Computed values

- Fm-3m Pb(110) on Pnma Ca2Ge(100), fit 2: r2SCAN+rVV10 (remark: this method failed a lab check: work of separation) ideal work of separation 1.27 J/m2